Zr2Ni3PdIn2 [P-4m2] / r²SCAN / enthalpy of formation -0.5 eV per atom
Ba3Sr2Mg3 [Immm] / r²SCAN (remark: metallic, and in good metals electrons carry most of the heat) / B/G 1.46 / longitudinal speed of sound 3.06 km s⁻¹ / S-wave velocity VS 1.83 km s⁻¹ / average sound velocity 2.03 km s⁻¹ / Debye temperature 168 K / minimal lattice thermal conductivity (k_min) 0.29 W/mK
YAu6Al [C2/m] / r²SCAN / ε1 at 633 nm -12 / imaginary part of the dielectric constant at a wavelength of 633 nm 20
Tb4PdGa12 [Im-3m] / r²SCAN / optical reflectivity R at 450 nm 65 % / optical reflectivity R at 550 nm 61 % / optical reflectivity R at 633 nm 61 % / optical reflectivity R at 650 nm 62 %